Calculated properties

Within r²SCAN, SnNa2KF8 (P2/m) is found to have an electrons per atom (filled shells, K 3p) of 6.0, a band centre from the valence band top (filled shells, K 3p) of -9.14 eV, an electrons per atom (filled shells, Sn 5s) of 0.5, a band centre from the valence band top (filled shells, Sn 5s) of -5.03 eV, an electrons per atom (filled shells, Sn 5p) of 0.7 and a band centre from the valence band top (filled shells, Sn 5p) of -2.75 eV.
C6H8N2 (P21/c) was studied in r2SCAN+rVV10, where its electrons per atom (filled shells, C 2p) equals 2.9, its band centre from the valence band top (filled shells, C 2p) equals -5.07 eV, its electrons per atom (filled shells, H 1s) equals 0.7, its band centre from the valence band top (filled shells, H 1s) equals -5.46 eV, its electrons per atom (filled shells, N 2p) equals 3.6 and its band centre from the valence band top (filled shells, N 2p) equals -3.79 eV.
Within r²SCAN, SnNbY (P4/nmm) is found to have an electrons per atom (filled shells, Y 4d) of 2.1, a band centre from the Fermi level (filled shells, Y 4d) of -1.77 eV, an electrons per atom (filled shells, Nb 4d) of 4.3, a band centre from the Fermi level (filled shells, Nb 4d) of -1.65 eV, an electrons per atom (filled shells, Sn 5s) of 1.3 and a band centre from the Fermi level (filled shells, Sn 5s) of -7.80 eV.
Ba2UVO6 (R-3m) was studied in r2SCAN+U, where its electrons per atom (filled shells, V 3d) equals 3.1, its band centre from the valence band top (filled shells, V 3d) equals -2.44 eV, its electrons per atom (filled shells, O 2p) equals 4.9 and its band centre from the valence band top (filled shells, O 2p) equals -3.77 eV.
Within r²SCAN, Zn3RuSc4 (P4/mmm) is found to have an electrons per atom (filled shells, Sc 3d) of 2.0, a band centre from the Fermi level (filled shells, Sc 3d) of -1.67 eV, an electrons per atom (filled shells, Ru 4d) of 7.6, a band centre from the Fermi level (filled shells, Ru 4d) of -2.02 eV, an electrons per atom (filled shells, Zn 3d) of 9.9 and a band centre from the Fermi level (filled shells, Zn 3d) of -7.22 eV.
C10H8Cl3N3OS (P-1) was studied in r2SCAN+rVV10, where its electrons per atom (filled shells, C 2p) equals 2.6, its band centre from the valence band top (filled shells, C 2p) equals -5.84 eV, its electrons per atom (filled shells, H 1s) equals 0.7, its band centre from the valence band top (filled shells, H 1s) equals -5.61 eV, its electrons per atom (filled shells, O 2p) equals 4.3 and its band centre from the valence band top (filled shells, O 2p) equals -3.98 eV.
Ho5Ni2Sb (I4/mcm) was studied in r²SCAN, where its electrons per atom (filled shells, Sb 5p) equals 3.8 and its band centre from the Fermi level (filled shells, Sb 5p) equals -3.21 eV.
OsTiP (P-62m) was studied in r²SCAN, where its electrons per atom (filled shells, Ti 3d) equals 3.0, its band centre from the Fermi level (filled shells, Ti 3d) equals -2.56 eV, its electrons per atom (filled shells, Os 5d) equals 7.0, its band centre from the Fermi level (filled shells, Os 5d) equals -3.42 eV, its electrons per atom (filled shells, P 3p) equals 3.6 and its band centre from the Fermi level (filled shells, P 3p) equals -5.67 eV.
ZrAg2BaF8 (P2/m) was studied in r²SCAN, where its electrons per atom (filled shells, F 2p) equals 5.7 and its band centre from the valence band top (filled shells, F 2p) equals -4.09 eV.
Within r2SCAN+U, CdGaCrO4 (Imma) is found to have an electrons per atom (filled shells, Cd 4d) of 9.9, a band centre from the valence band top (filled shells, Cd 4d) of -6.91 eV, an electrons per atom (filled shells, Ga 4s) of 0.5, a band centre from the valence band top (filled shells, Ga 4s) of -5.99 eV, an electrons per atom (filled shells, Ga 4p) of 0.7 and a band centre from the valence band top (filled shells, Ga 4p) of -4.22 eV.
Within r²SCAN, Sn5Rh3Tb2 (Cmc2_1) is found to have an electrons per atom (filled shells, Sn 5p) of 2.6 and a band centre from the Fermi level (filled shells, Sn 5p) of -3.13 eV.
Within r2SCAN+rVV10, YbTl2P2S7 (C2/m) is found to have an electrons per atom (filled shells, Tl 6s) of 1.9, a band centre from the valence band top (filled shells, Tl 6s) of -3.68 eV, an electrons per atom (filled shells, Tl 6p) of 0.8, an electrons per atom (filled shells, Yb 5d) of 1.9, an electrons per atom (filled shells, Yb 4f) of 13.3 and a band centre from the valence band top (filled shells, Yb 4f) of -1.52 eV.
Within r²SCAN, AuPb3 (I-42m) is found to have an electrons per atom (filled shells, Au 5d) of 9.6, a band centre from the Fermi level (filled shells, Au 5d) of -4.67 eV, an electrons per atom (filled shells, Pb 6s) of 1.8, a band centre from the Fermi level (filled shells, Pb 6s) of -8.22 eV, an electrons per atom (filled shells, Pb 6p) of 2.2 and a band centre from the Fermi level (filled shells, Pb 6p) of -2.92 eV.
Within r²SCAN, Co3Ni12Ga (P4/mmm) is found to have an electrons per atom (filled shells, Co 3d) of 7.7, a band centre from the Fermi level (filled shells, Co 3d) of -3.02 eV, an electrons per atom (filled shells, Ni 3d) of 8.8, a band centre from the Fermi level (filled shells, Ni 3d) of -2.41 eV, an electrons per atom (filled shells, Ga 4s) of 1.3 and a band centre from the Fermi level (filled shells, Ga 4s) of -7.73 eV.
Within r²SCAN, CaNF (C2/m) is found to have an electrons per atom (filled shells, N 2p) of 3.8, a band centre from the valence band top (filled shells, N 2p) of -4.95 eV, an electrons per atom (filled shells, F 2p) of 5.8 and a band centre from the valence band top (filled shells, F 2p) of -6.28 eV.
Cs2PuO5 (P4/mmm) was studied in r2SCAN+rVV10, where its electrons per atom (filled shells, Cs 5p) equals 5.9, its band centre from the valence band top (filled shells, Cs 5p) equals -6.77 eV, its electrons per atom (filled shells, Pu 6d) equals 1.7, its band centre from the valence band top (filled shells, Pu 6d) equals -3.68 eV, its electrons per atom (filled shells, Pu 5f) equals 4.7 and its band centre from the valence band top (filled shells, Pu 5f) equals -2.46 eV.